Task: estimate the r²SCAN result for Rh$_3$In$_2$S$_2$ shandite.
Answer: Re ε$_r$ at 633 nm wavelength -0.80 and imaginary part of the dielectric function at 633 nm 17

Task: estimate the r²SCAN+rVV10 result for La6AuSe5 (C2/m).
Answer: Re ε$_r$ at 633 nm wavelength -2.3 and imaginary part of the dielectric function at 633 nm 3.9

Task: estimate the r²SCAN+rVV10 result for monoclinic Ga$_3$AsTe$_3$ (Cm).
Answer: Re ε$_r$ at 633 nm wavelength 15 and imaginary part of the dielectric function at 633 nm 3.9

Task: estimate the r²SCAN result for hexagonal ordered SrCuSb$_{0.5}$P$_{0.5}$ (P-6m2).
Answer: Re ε$_r$ at 633 nm wavelength 21 and imaginary part of the dielectric function at 633 nm 13

Q: What does r²SCAN give for orthorhombic LaZn$_2$Ga$_4$ (Cmmm)?
A: The Re ε$_r$ at 633 nm wavelength is -17 and the imaginary part of the dielectric function at 633 nm is 22.

Task: estimate the r²SCAN result for Mo$_2$AlC MAX phase (P6$_3$/mmc).
Answer: Re ε$_r$ at 633 nm wavelength -1.4 and imaginary part of the dielectric function at 633 nm 15

Task: estimate the r²SCAN result for orthorhombic MnRh$_4$Ir (Cmmm).
Answer: Re ε$_r$ at 633 nm wavelength -22 and imaginary part of the dielectric function at 633 nm 39

Q: What does r²SCAN give for hexagonal ordered Mg$_{0.5}$Zn$_{0.5}$Au (P6$_3$/mmc)?
A: The Re ε$_r$ at 633 nm wavelength is -12 and the imaginary part of the dielectric function at 633 nm is 6.3.

Q: What does r²SCAN+rVV10 give for hexagonal La$_3$HfSb$_5$ (P6$_3$/mcm)?
A: The Re ε$_r$ at 633 nm wavelength is 8.2 and the imaginary part of the dielectric function at 633 nm is 20.

Q: What does r²SCAN give for tetragonal ScGe (I4$_1$/amd)?
A: The Re ε$_r$ at 633 nm wavelength is 5.5 and the imaginary part of the dielectric function at 633 nm is 18.

Task: estimate the r²SCAN result for V5W4Zn (P4/mmm).
Answer: Re ε$_r$ at 633 nm wavelength -2.8 and imaginary part of the dielectric function at 633 nm 24

Task: estimate the r²SCAN result for orthorhombic Nb$_3$PtN (Cmcm).
Answer: Re ε$_r$ at 633 nm wavelength 0.64 and imaginary part of the dielectric function at 633 nm 31